Simulation summary

defect chalcopyrite HgIn2Te4 was studied in r²SCAN+rVV10, where its BTE-calculated LTC along the a axis at 300 K using r2SCAN equals 1.53 W m⁻¹ K⁻¹, its component of the lattice thermal conductivity tensor along b at 300 K (DFT-r2SCAN, BTE) equals 1.53 W m⁻¹ K⁻¹, its c-axis lattice thermal conductivity at 300 K from the Boltzmann transport equation with r2SCAN equals 1.45 W m⁻¹ K⁻¹, its phonon mean free path at 50% cumulative lattice thermal conductivity at 300 K (BTE, r2SCAN) equals 54.5 nm, its direction-averaged phonon thermal conductivity of the isotopically pure crystal at 300 K from the Boltzmann transport equation with r2SCAN equals 1.51 W m⁻¹ K⁻¹ and its proportion of heat-carrying phonon scattering due to four-phonon interactions in an r2SCAN BTE calculation at 300 K equals 17.4 %.

ZnBeGe2N4 (space group I-4) was studied in DFT-r2SCAN, where its BTE-calculated LTC along the a axis at 300 K using r2SCAN equals 47.41 W m⁻¹ K⁻¹, its component of the lattice thermal conductivity tensor along b at 300 K (DFT-r2SCAN, BTE) equals 47.41 W m⁻¹ K⁻¹, its c-axis lattice thermal conductivity at 300 K from the Boltzmann transport equation with r2SCAN equals 57.75 W m⁻¹ K⁻¹, its phonon mean free path at 50% cumulative lattice thermal conductivity at 300 K (BTE, r2SCAN) equals 203.5 nm, its direction-averaged phonon thermal conductivity of the isotopically pure crystal at 300 K from the Boltzmann transport equation with r2SCAN equals 60.06 W m⁻¹ K⁻¹ and its proportion of heat-carrying phonon scattering due to four-phonon interactions in an r2SCAN BTE calculation at 300 K equals 2.2 %.

Mg2HgZnS4 (space group I-42m) was studied in r²SCAN+rVV10, where its BTE-calculated LTC along the a axis at 300 K using r2SCAN equals 4.20 W m⁻¹ K⁻¹, its component of the lattice thermal conductivity tensor along b at 300 K (DFT-r2SCAN, BTE) equals 4.20 W m⁻¹ K⁻¹, its c-axis lattice thermal conductivity at 300 K from the Boltzmann transport equation with r2SCAN equals 2.81 W m⁻¹ K⁻¹, its phonon mean free path at 50% cumulative lattice thermal conductivity at 300 K (BTE, r2SCAN) equals 21.7 nm, its direction-averaged phonon thermal conductivity of the isotopically pure crystal at 300 K from the Boltzmann transport equation with r2SCAN equals 3.81 W m⁻¹ K⁻¹ and its proportion of heat-carrying phonon scattering due to four-phonon interactions in an r2SCAN BTE calculation at 300 K equals 26.0 %.

Within r²SCAN+rVV10, CuGa3As2Te2 (space group P-4m2) is found to have a BTE-calculated LTC along the a axis at 300 K using r2SCAN of 15.56 W m⁻¹ K⁻¹, a component of the lattice thermal conductivity tensor along b at 300 K (DFT-r2SCAN, BTE) of 15.56 W m⁻¹ K⁻¹, a c-axis lattice thermal conductivity at 300 K from the Boltzmann transport equation with r2SCAN of 9.76 W m⁻¹ K⁻¹, a phonon mean free path at 50% cumulative lattice thermal conductivity at 300 K (BTE, r2SCAN) of 97.9 nm, a direction-averaged phonon thermal conductivity of the isotopically pure crystal at 300 K from the Boltzmann transport equation with r2SCAN of 13.99 W m⁻¹ K⁻¹ and a 4-phonon to total scattering rate ratio τ_4ph⁻¹/τ_tot⁻¹ for heat-carrying modes at 300 K (r2SCAN with dispersion correction) of 13.1 %.